Simulation summary

crystal & system & method & remark & result \\
\hline
the reaction Mo(N(CH3)2)4* → Mo(N(CH3)2)3* + N(CH3)2* on Mo(110) precovered with 9.1 NH per nm² & 1.75 nm² cell & RPBE//rev-vdW-DF2 & the barrier may be too high, as the path starts above the reactants' lowest state; the layer rearranges into a higher form than its reference, and a lower one may exist & saddle-point energy with respect to the gaseous reactant 3.62 eV; coverage-induced shift of the transition-state energy from its clean-surface value, both relative to the gas phase 4.14 eV \\
an isolated pair of neutral Ga and Br atoms & lowest electronic state found, positive if the Br end is positive & scalar-relativistic r²SCAN & - & dipole moment with the atoms 0.25 Å apart 4.66 D; dipole moment with the atoms 0.3 Å apart 3.73 D; dipole moment with the atoms 0.35 Å apart 3.51 D; dipole moment with the atoms 0.4 Å apart 2.88 D; dipole moment with the atoms 0.45 Å apart 2.38 D; dipole moment with the atoms 0.5 Å apart 1.41 D \\